| Compound | Space group | System | Method | Remark | Result |
|---|---|---|---|---|---|
| gas-phase reaction e + Ni(NH2)2 → NH2⁺ + Ni(NH2) + 2e | - | - | r2SCAN-D4//ωB97X-D3(BJ) | not checked against measurements | reaction threshold energy from thermochemistry at 0 K 14.50 eV |
| monoclinic hafnium oxide | P21/c, No. 14 | N-for-O substitution, on the O site with 3 Hf neighbours at a mean 2.08 Å, net spin 0 μB at charge +3 and 1 μB at charge +2, in a metastable form at charge +3 | HSE06 | one charge is never the lowest (negative U); a lower electronic state was found; from an extrapolated curve; such barriers missed their lab check, and real ones can be far lower | classical electron capture barrier at charge +3 from the configuration coordinate diagram 2.32 eV |
| HfO2:Ni (Pca2₁, 6.25% cation-site substitution, 3.12% of O sites vacant for charge balance) | - | stress-free, one quasi-random Hf30Ni2O62 cell, single domain, axis 1 the long one and 3 along the polarization as counted from fluorite | HSE06 | not checked against measurements | 33 component of the piezoelectric stress tensor e -0.80 C m⁻²; 31 component of the piezoelectric stress tensor e -1.20 C m⁻²; 32 component of the piezoelectric stress tensor e -1.06 C m⁻²; 15 component of the piezoelectric stress tensor e -0.14 C m⁻²; 24 component of the piezoelectric stress tensor e 0.53 C m⁻² |
| Si0.5Ge0.5(100)-(2×1), with one Cl on each dimer atom | - | GeH4 adsorbed, 1.22 nm² cell | r2SCAN+rVV10 | one random arrangement of the alloy | change in the surface-normal dipole moment per cell on adsorption, positive if its positive end is on the vacuum side -0.01 e Å; shift in the adsorption energy due to zero-point vibrations 0.02 eV; adsorption entropy ΔS_ads at 250 °C and 1 bar, harmonic approximation -97 J/(mol K) |
| technetium–barium neutral-atom pair in isolation | - | lowest electronic state found, spin-unrestricted | scalar-relativistic r2SCAN | - | 2M_S at R = 1.4 Å 1; 2M_S at R = 1.5 Å 1; 2M_S at R = 1.6 Å 1; 2M_S at R = 1.8 Å 1; 2M_S at R = 2 Å 1; 2M_S at R = 2.2 Å 3 |
| a shorted capacitor of wurtzite Al0.67Sc0.33N (0001) between Al(111) electrodes | - | 8 cation planes thick, ordered alloy with zigzag chains of the rarer cation, fcc Al strained to fit the film, abrupt single-domain model, with 1/3 F added for each outermost cation at its top interface, polarized toward the top interface | LDA on r2SCAN+rVV10 geometries | not checked against measurements; an electrode reconstructed; an electrode reconstructed in the reference capacitor | Φn(top interface) − Φn(stoichiometric top interface) -0.41 eV |
| bare Cu(111) | - | Al atom (bonded to 3 F, and to Cu of the surface) of intact adsorbed AlF3, coverage 1.14 per nm² | r2SCAN ΔSCF on r2SCAN+rVV10 geometries | not checked against measurements | Al 2p3/2 CLS relative to Al coordinated to 3 F in an isolated AlF3 molecule, with the pre-adsorption surface work function added -5.26 eV; initial-state (IS) shift of the Al 2p3/2 core-electron binding energy from that of Al attached to 3 F in gaseous AlF3, corrected by adding the adsorbate-free surface's work function -1.43 eV; core-hole relaxation component of the aluminum 2p3/2 binding energy shift relative to Al bonded to 3 F in an isolated AlF3 molecule, vacuum-aligned by adding the work function of the adsorbate-free slab -3.83 eV |
| interstitial hydrogen in amorphous indium gallium zinc oxide (In:Ga:Zn = 3:1:2) | - | Fermi level at the conduction band minimum, against ½H2 | HSE06 | a learned potential made the glass; the activation energy is too high, to judge by measurements | standard deviation over samples of the minimum E_form plus long-range migration barrier, charge state +1 0.15 eV |